Calculated properties

When the aqueous cleavage of the V-O bond of VO(OH)2-OVO(OH)2 (a cluster model of V2O5) by HF with H3O⁺ (3 further explicit waters, etchant at 1 mol/L, its parts already together, a path on which the metal first binds the new group) is calculated with r²SCAN-D4/SMD//B3LYP-D4 (remark: this method missed its lab check; includes the metal's uptake of water; the metal may hold too few waters; forms with a further bridge, which can be much lower, were left out), the Gibbs free energy change from the separated reactants to the bond-intact intermediate bearing a new non-water ligand on the metal center at 25 °C is 0.1 kJ mol⁻¹.

When the aqueous cleavage of the Si-O bond of Si(OSiH3)F2-OSiH3 (a cluster model of SiO2) by acetic acid (3 further explicit waters, etchant at 1 mol/L, associative path) is calculated with ωB97M-V/C-PCM//B3LYP-D4 (remark: this method missed its lab check), the ΔGIM relative to the sum of the isolated reactants (adduct intermediate, T = 25 °C) is 51.9 kJ mol⁻¹.